AM05 gives V$_8$Pd (space group I4/mmm, #139) (remark: doubtful: it includes the strain energy of another functional's geometry) a ΔE$_f$ of -0.10 eV per atom.

PET-MAD-S 1.6 (machine-learned potential) gives Ba$_2$Ca$_2$SbTe$_2$Cl (space group I4/mmm, #139) a ΔE$_f$ of -1.91 eV per atom.

SevenNet-0 (machine-learned potential) gives Ag$_2$ZnGeSe$_2$Te$_2$ (space group C2, #5) a ΔE$_f$ of -0.27 eV per atom.

DFT-r2SCAN gives SrMg$_5$P$_4$ (space group P-3m1, #164) a ΔE$_f$ of -0.96 eV per atom.

vdW-DF2 predicts that Zr2TiSi6 (space group C222) has a ΔE$_f$ of -0.14 eV per atom.

r2SCAN+SOC predicts that CsCaLaBr6 (space group P312) has a ΔE$_f$ of -2.37 eV per atom.

r2SCAN+D3(BJ) predicts that Ti$_3$S$_2$Se$_4$ (space group P-3m1, #164) has a ΔE$_f$ of -1.39 eV per atom.

MACE-MPA-0 (machine-learned potential) gives ZrNbTiN$_3$ (space group P6$_3$22, #182) a ΔE$_f$ of -1.27 eV per atom.